First-principles data

| compound | symmetry | theory | remark | net magnetic moment μ [μB per atom] |
|---|---|---|---|---|
| L-Mg2NF | - | r2SCAN+rVV10 | - | 0.0 |
| cubic Mg-Ag-Zn compound MgAg2Zn | Fm-3m | r2SCAN+rVV10 | - | 0.0 |
| monoclinic terbium arsenide (Tb6As5) | C2/m | r²SCAN | 4f moments left out | 0.0 |
| rhombohedral tungsten disulfide | R3m | HSE06+D3 | - | 0.0 |
| monoclinic silver chromium fluoride (Ag5Cr2F12) | C2/m | r²SCAN | - | 0.0 |
| orthorhombic Hf-Bi compound HfBi2 | Pnnm | r2SCAN+rVV10 | - | 0.0 |
| monoclinic strontium rhodium carbide (Sr4Rh3C5) | C2/m | r²SCAN | - | 0.0 |
| tetragonal yttrium copper silicide (YCu2Si2) | I4/mmm | r²SCAN | - | 0.0 |
| Mg5SeS4 | R-3m | HSE06 | - | 0.0 |
| GaNbI8 | Cmcm | r2SCAN+U | - | 0.0 |
| tetragonal scandium hafnium silicide (ScHf5Si4) | P4/m | r²SCAN | - | 0.1 |
| monoclinic TlTeI3 | P2_1/c | r2SCAN+rVV10 | - | 0.0 |
| hexagonal Cs2SnGe3O9 | P6_3/m | r²SCAN | - | 0.0 |
| Pd5GeSb | P4/mmm | r²SCAN | - | 0.0 |
| tetragonal Mn-Fe-Ga compound MnFeGa2 | P4/mmm | r²SCAN | - | 0.0 |
| Nb3Mo3Al2 | Pmm2 | r²SCAN | - | 0.0 |
| trigonal cesium protactinium fluoride (Cs2PaF6) | P-3m1 | r2SCAN+rVV10 | the magnetic order is undecided | 0.1 |
| tetragonal Ca5Ge2Bi | I4/mcm | r²SCAN | the magnetic order is undecided | 0.1 |
| monoclinic zinc titanium nitride (ZnTi5N6) | C2/m | r²SCAN | - | 0.0 |
| tetragonal copper cadmium aluminum telluride (CuCd2AlTe4) | I-42m | r2SCAN+rVV10 | - | 0.0 |
| In4SnTe7 | Pc | r2SCAN+rVV10 | - | 0.0 |
| WAl4 | Cm | r²SCAN | - | 0.0 |
| monoclinic BiAsS3 | P2_1/c | HSE06+D3 | - | 0.0 |
| rhombohedral Ge8Te7S | R3m | r2SCAN+rVV10 | - | 0.0 |